First-principles data

| Crystal | Method | Weak ferromagnetic magnetization μ_0M [mT] |
|---|---|---|
| hematite (iron sesquioxide) | r2SCAN+U | 3.1 |